Simulation summary

LAK on r2SCAN geometries run on a-InGaZnO4 at a low density of 5.53 g/cm³, O vacancy (charge +1; the missing O was bonded to 3 In and 1 Ga; nearest metals Ga at 2.2 Å, In at 2.3 Å, In at 2.4 Å, In at 2.8 Å and In at 3.0 Å) (remark: not checked against measurements; a learned potential made the glass; this form is never the stable one in HSE06) finished: square root of the second central moment of the full EPR spectrum due to In, Ga and H hyperfine interactions = 557.6 mT, overall ESR hyperfine broadening from In, Ga and H nuclei (standard deviation σ, single dominant nucleus excluded) = 5.7 mT, spin participation number divided by the number of atoms in the cell (N ≈ 170) = 0.032